DFT results

We ran PET-OMat-S (machine-learned potential) on CdZn3Te4 [Cm] (under biaxial strain of -0.75% in the (001) plane) and found that its E(ε) − E(0) is 0.693 meV atom⁻¹ and its average in-plane stress (tensile positive) is -0.476 GPa.

When TiWTaC3 [P3m1] (under biaxial strain of -1% in the (0001) plane) is calculated with PET-MAD-S 1.6 (machine-learned potential), the E(ε) − E(0) is 2.761 meV atom⁻¹ and the average in-plane stress (tensile positive) is -4.226 GPa.

When Zn5SSe4 [R3m] (under biaxial strain of +0.5% in the (0001) plane) is calculated with Stillinger-Weber (force field), the E(ε) − E(0) is 0.407 meV atom⁻¹ and the average in-plane stress (tensile positive) is 0.586 GPa.

When Ca4Mg7Zn [Amm2] ((001) plane strained biaxially by +2%, remaining dimensions unchanged) is calculated with MACE-MPA-0 (machine-learned potential), the E(ε) − E(0) is 4.821 meV atom⁻¹ and the average in-plane stress (tensile positive) is 1.355 GPa.

We ran PET-MAD-S 1.6 (machine-learned potential) on 2H-carborundum [P6_3mc] (+2.4% strain along the [1-100] axis, no transverse cell relaxation) and found that its E(ε) − E(0) is 8.393 meV atom⁻¹ and its axial stress under uniaxial loading (tensile positive) is 10.66 GPa.

When C3Si [P3m1] (+2.4% shear strain between [0001] and [1-100]) is calculated with Tersoff (force field), the E(ε) − E(0) is 3.182 meV atom⁻¹ and the shear stress component is 4.821 GPa.

We ran GGA-PBE on CaCu5-type NdPt5 (+2% [0001] uniaxial strain) (remark: doubtful) and found that its E(ε) − E(0) is 5.938 meV atom⁻¹.

We ran GGA-PBEsol on HfZrSe4 [I-4m2] (+3% uniaxial strain along [001], other dimensions held) and found that its E(ε) − E(0) is 2.591 meV atom⁻¹ and its axial stress under uniaxial loading (tensile positive) is 1.101 GPa.

When a 2D slab of Mo2ReS3Se3 (biaxially strained in plane by +1%) is calculated with MACE-MPA-0 (machine-learned potential), the E(ε) − E(0) is 3.364 meV atom⁻¹ and the avg. in-plane σ2D (tension > 0) is 1.699 N/m.

When CuGaW2O8 [P2] (-2.4% [001] uniaxial strain) is calculated with r2SCAN meta-GGA, the E(ε) − E(0) is 4.477 meV atom⁻¹ and the axial stress under uniaxial loading (tensile positive) is -5.560 GPa.

We ran GFN1-xTB (tight binding) on hcp copper ((11-20) plane strained biaxially by +2.4%, remaining dimensions unchanged) and found that its E(ε) − E(0) is 7.357 meV atom⁻¹ and its average in-plane stress (tensile positive) is 3.289 GPa.

When rock-salt gadolinium monobismuthide ((111) plane strained biaxially by +1.6%, remaining dimensions unchanged) is calculated with PET-OMat-S (machine-learned potential), the E(ε) − E(0) is 4.976 meV atom⁻¹ and the average in-plane stress (tensile positive) is 1.562 GPa.